Q: What does PBEsol give for ordered Ta$_{0.5}$Nb$_{0.5}$Mo$_{6}$ [R-3]?
A: The compression modulus is 269 GPa.

Q: What does CHGNet 0.3.0 (machine-learned potential) give for MoW2Al3O12 [C2/m]?
A: The compression modulus is 165 GPa.

Task: estimate the PET-OMat-S (machine-learned potential) result for Mg$_{6}$AuBi$_{2}$ [P-62m].
Answer: compression modulus 45 GPa

Task: estimate the MACE-MPA-0 (machine-learned potential) result for Co$_{2}$AuSn$_{4}$ [R-3m].
Answer: compression modulus 99 GPa

Q: What does PBEsol give for Lu$_{6}$Al$_{2}$N [Fm-3m]?
A: The compression modulus is 74 GPa.

Q: What does EAM (force field) give for PdFePt$_{5}$ [Cm]?
A: The compression modulus is 271 GPa.

Q: What does EAM (force field) give for CoCu$_{2}$Al [R3m]?
A: The compression modulus is 88 GPa.

Q: What does MACE-MPA-0 (machine-learned potential) give for ScNbO$_{4}$ [Cmcm]?
A: The compression modulus is 70 GPa.

Task: estimate the HSE06 result for Ag2La4HgSn [Pmmm].
Answer: compression modulus 52 GPa

Q: What does PET-OMat-S (machine-learned potential) give for Fe$_{2}$Al [I4$_{1}$/amd] (remark: doubtful: the cell is unstable against strain in DFT)?
A: The compression modulus is 137 GPa.

Q: What does MACE-MPA-0 (machine-learned potential) give for ordered Ti$_{4}$Sn$_{0.5}$Ge$_{0.5}$N$_{2}$O [Imm2]?
A: The compression modulus is 163 GPa.

Q: What does PET-MAD-S 1.6 (machine-learned potential) give for Ba2AlGa3Se8 [Pm]?
A: The compression modulus is 30 GPa.

Q: What does PBEsol give for Sr$_{2}$MgS$_{3}$ [P-3m1]?
A: The compression modulus is 59 GPa.

Q: What does SevenNet-0 (machine-learned potential) give for Na5RuO4 [C2/m]?
A: The compression modulus is 50 GPa.

Q: What does PBEsol give for Ti3MoRu2 [P4/mmm]?
A: The compression modulus is 217 GPa.

Task: estimate the PBEsol result for ordered Mg$_{0.25}$Zn$_{0.75}$S$_{0.5}$Te$_{0.5}$ [Pm].
Answer: compression modulus 55 GPa

Task: estimate the PBEsol result for ordered Na$_{0.5}$Li$_{0.5}$H$_{3}$Si$_{2}$O$_{6}$ [Cc].
Answer: compression modulus 41 GPa

Q: What does PBEsol give for V$_{2}$MoMn [F-43m]?
A: The compression modulus is 249 GPa.

Task: estimate the PET-OMat-S (machine-learned potential) result for HfNiGe [P6$_{3}$mc].
Answer: compression modulus 141 GPa

Task: estimate the PBEsol result for Ag$_{7}$Au$_{2}$ [C2/m].
Answer: compression modulus 130 GPa

Q: What does vdW-DF2 give for Ca$_{3}$PBr$_{2}$Cl [P4/mmm]?
A: The compression modulus is 38 GPa.

Q: What does PBEsol give for Sn$_{2}$PbCdTe$_{4}$ [Cmmm]?
A: The compression modulus is 49 GPa.

Task: estimate the PBEsol result for Ni3Cu2Al5 [Cmmm].
Answer: compression modulus 155 GPa

Task: estimate the PBEsol result for Pb$_{3}$SnO$_{6}$ [R-3].
Answer: compression modulus 105 GPa

Task: estimate the r2SCAN result for LaCu$_{2}$Si$_{2}$ [Fmmm].
Answer: compression modulus 113 GPa

Q: What does PBEsol give for PtAu4Ag [Cmc21]?
A: The compression modulus is 180 GPa.

Task: estimate the PET-MAD-S 1.6 (machine-learned potential) result for ZrAsS [Immm].
Answer: compression modulus 95 GPa

Q: What does PBEsol give for Cs2MnBr6 [Fm-3m]?
A: The compression modulus is 11 GPa.

Q: What does r2SCAN give for Mg2HgZnSe2S2 [C2]?
A: The compression modulus is 58 GPa.

Q: What does PBEsol give for Fe$_{2}$NiZnN [P4/mmm]?
A: The compression modulus is 197 GPa.

Task: estimate the PET-OMat-S (machine-learned potential) result for CsRb2Au3Sb2 [R-3m].
Answer: compression modulus 15 GPa

Q: What does PBEsol give for TaNb3C2 [Pmc21]?
A: The compression modulus is 249 GPa.